RbBeAs [P6_3/mmc] / r2SCAN / directionally averaged hole effective mass (harmonic mean): 0.330 m₀ / Voigt–Reuss–Hill shear modulus: 31.41 GPa / aggregate Young's modulus Y (VRH): 75.17 GPa / C11: 112.7 GPa / C12: 24.63 GPa
ScSb2 [P4/nmm] / PBEsol / formation energy per atom: -0.57 eV/atom
CrNi2Ga [P4/mmm] / LDA (remark: without LO-TO splitting) / highest-frequency Γ mode without LO–TO splitting: 294 cm-1
Cd2SeTe [P3m1] / HSE06 / bulk modulus B: 44 GPa
Zr3W [Immm] / r2SCAN / density of states N(E) averaged over approximately E_F ± 0.2 eV: 0.963 states/eV per atom / mean Fermi speed: 3.933 10⁵ m/s
Sc2Ni11AuIn2 [I4/mmm] / r2SCAN / density of states N(E) averaged over approximately E_F ± 0.4 eV: 0.658 states/eV per atom / spin polarization P close to the Fermi level: -43.51 % / largest on-site spin moment: 0.309 μB
TaF3Br [C2/m] / r2SCAN+D3(BJ) / Voigt–Reuss–Hill shear modulus: 8.85 GPa / aggregate Young's modulus Y (VRH): 22.60 GPa / Poisson's ratio ν_H in the Hill approximation: 0.278
C6Br4O6Ru2 [C2/m], under an applied pressure of 4 GPa / G0W0+BSE / E_b^exc of the direct-exciton ground state: 1.210 eV / optical gap (lowest bright exciton): 4.039 eV / real part of the complex refractive index at 589 nm with excitonic effects: 1.995
manganese carbodiimide (MnCN2) [R-3m] / r2SCAN / largest on-site spin moment: 4.437 μB
Zn2CdSe3 [Cmc21] / HSE06 / calculated band gap E_g: 2.04 eV
In4SiO8 [C2/m] / WC / average volume per atom: 12.9 A^3/atom
delafossite AgScO2 [R-3m] / PBEsol+U / bulk modulus B: 138 GPa